{"compound": "Lu5Ge3O", "space_group": "P6_3/mcm, hexagonal", "system": "V(O)^{0}, 36 atoms per supercell, pure elements as reference", "method": "DFT (PBEsol)", "ΔEf [eV]": 5.90}
{"compound": "Ni3Si4", "space_group": "C2/m", "system": "(001) surface, 13.5 Å film", "method": "HISS", "remark": "doubtful: it includes the strain energy of another functional's geometry", "surface energy [J m-2]": 1.59}
{"compound": "Zn2SnSb2", "space_group": "I4cm, tetragonal", "method": "DFT (PBEsol)", "bulk modulus B [GPa]": 50}
{"compound": "hexagonal Mn3Ge", "system": "Co(Ge), on 1 of 6 sublattice sites", "method": "DFT (r2SCAN)", "remark": "doubtful", "total magnetic moment per cell [μ_B]": 60.86}
{"compound": "PbZnTe2", "system": "neutral Te vacancy (next to 3 Pb) in a sheet, 36-atom cell", "method": "HISS", "remark": "doubtful", "electron affinity [eV]": 4.63}
{"compound": "VRh3", "space_group": "Pm-3m", "system": "Fe substituting for V, 1 in 8", "method": "SevenNet-l3i5 (machine-learned potential)", "energy of substitution [eV]": 1.28}
{"compound": "AlZnAg2Sc4", "space_group": "R-3m, rhombohedral", "method": "DFT (r2SCAN)", "a-axis length [Å]": 4.806, "lattice constant c [Å]": 23.50}
{"compound": "A15 SnV3", "system": "Mo(V), 16.7% Mo doping", "method": "DFT (r2SCAN)", "a-axis length [Å]": 4.960, "mean dopant-site bond length (CN = 14) [Å]": 2.878, "relative change in mean atomic volume [%]": 1.524}
{"compound": "Pt2Mo", "space_group": "Immm, orthorhombic", "system": "(110) slab, 13.5-Å-thick slab", "method": "DFT (r2SCAN)", "density of states within about 0.2 eV of the Fermi energy [states/eV per atom]": 0.685}
{"compound": "GeSi5", "space_group": "R32, rhombohedral", "method": "hybrid DFT (HSE06)", "V/N [Å³/atom]": 20.5}
{"compound": "BiLuO4", "space_group": "P2/c, monoclinic", "method": "EV93", "computed E_gap [eV]": 0.84}
{"compound": "Ga3In2AsSb4", "space_group": "Imm2, orthorhombic", "system": "V(In)^{0} (next to 2 As and 2 Sb), 30 atoms per supercell, pure elements as reference", "method": "SCAN+rVV10", "remark": "doubtful: it includes the strain energy of another functional's geometry", "ΔEf [eV]": 2.67}
{"compound": "Cs2K2HgAs2", "space_group": "R-3m", "system": "neutral Cs-on-K antisite, 28-atom cell, from the pure elements", "method": "MS-B86bl", "remark": "doubtful: it includes the strain energy of another functional's geometry", "ΔEf [eV]": 0.15}
{"compound": "AuInSb", "space_group": "P3m1", "system": "neutral In vacancy, 27-atom cell, from the pure elements", "method": "DFT-LDA", "remark": "doubtful: it includes the strain energy of another functional's geometry", "ΔEf [eV]": 1.11}
{"compound": "SnLa2Ge2", "space_group": "P4/mbm, tetragonal", "method": "PET-MAD-S 1.6 (machine-learned potential)", "heat of formation [eV atom⁻¹]": -0.88}
{"compound": "MgY2S3", "space_group": "P-3m1", "method": "DFT (r2SCAN)", "remark": "doubtful", "density of states within about 0.4 eV of the Fermi energy [states/eV per atom]": 0.237}
{"compound": "titanium trisulphide", "space_group": "P2_1/m, monoclinic", "system": "Fe(Ti), on 1 of 8 sublattice sites", "method": "r²SCAN+rVV10", "a-axis length [Å]": 5.046, "cell parameter along the b axis [Å]": 3.365, "lattice constant c [Å]": 8.840, "mean dopant-site bond length (CN = 8) [Å]": 2.451, "relative change in mean atomic volume [%]": 0.159}
{"compound": "Ti6Ir5", "space_group": "Cmmm", "system": "(010) surface, 6.3 Å film", "method": "DFT (r2SCAN)", "computed E_gap [eV]": 0.00}
{"compound": "CdTlSbCl6", "space_group": "P312, trigonal", "system": "(11-20) slab, 10.2-Å-thick slab", "method": "DFT (PBEsol)", "electron affinity [eV]": 3.72}
{"compound": "Sc3Ru2PdIn3", "space_group": "P-62m", "system": "(10-10) surface, 19.8 Å film", "method": "optB88-vdW", "remark": "doubtful: it includes the strain energy of another functional's geometry", "surface energy [J m-2]": 1.35}
{"compound": "Al4InPAs4", "space_group": "Imm2, orthorhombic", "system": "Si(Al) (site 2 of 4), on 1 of 20 sublattice sites", "method": "AM05", "remark": "doubtful: it includes the strain energy of another functional's geometry", "energy of substitution [eV]": 1.58}
{"compound": "Cd2MgS3", "space_group": "P3m1, trigonal", "system": "V(Cd)^{0} (site 1 of 2), 24-atom supercell", "method": "WC", "remark": "doubtful: the moment doesn't fit the electron count, so bands are partly filled on this k-mesh", "computed max. energy gap near EF [eV]": 1.363, "computed E_LUMO − E_HOMO [eV]": 0.000}
{"compound": "Pb5S3Te2", "space_group": "R-3m", "method": "MACE-MPA-0 (machine-learned potential)", "lowest optical phonon frequency at Γ (imaginary shown as negative) [cm⁻¹]": -26.99}
{"compound": "Ir5Cr", "space_group": "Cmmm, orthorhombic", "system": "Mo(Cr), on 1 of 6 sublattice sites", "method": "DFT (PBEsol)", "a-axis length [Å]": 3.800, "cell parameter along the b axis [Å]": 11.38, "lattice constant c [Å]": 3.810, "mean dopant-site bond length (CN = 12) [Å]": 2.685, "relative change in mean atomic volume [%]": 0.729}